First-principles data

ωB97M-V//r2SCAN+rVV10 run on F-terminated α-Al2O3(0001) (10.2 F/nm²), ligand transfer F* + HCOOH → HCOO* + HF, which hands HCOO to a top Al atom (originally bonded to 2 O and 2 F), 1.37 nm² surface cell (remark: r2SCAN+rVV10 missed its lab check on barriers; a lower path may exist; the starting site has a lower form) finished: forward activation barrier starting from the adsorbed reactant = 1.29 eV, ETS − E_separated reactants = -0.40 eV, ETS − E_products(ads) = 0.93 eV, effective barrier including desorption, defined as the largest rise from any state to a later state = 1.29 eV
rev-vdW-DF2//r2SCAN+rVV10 run on low-cristobalite SiO2(101) carrying 4.9 single (Q³) SiOH groups per 100 Å², reaction O-SiH2(NHtBu)* + H2O2 → O-SiH(NHtBu)(OH)* + H2O (oxidant's insertion; following O-H* + SiH2(NHtBu)2 → O-SiH2(NHtBu)* + tBuNH2; the grafted Si is bonded to one O of the surface), 1.63 nm² supercell (remark: not checked against measurements) finished: E(TS) − E(adsorbed reactants) = 1.00 eV, barrier height measured from the separated reactants = 0.28 eV, transition-state energy relative to the adsorbed products = 5.50 eV